First-principles data

Within DFT-PBE, monoclinic InGa$_{3}$O$_{6}$ (Cm, monoclinic) (+0.8% uniaxial deformation along [001]) (remark: doubtful: the differences between the cells may be largely numerical noise or rounding) is found to have a hole mass (harmonic mean over directions) of 3.528 m_e.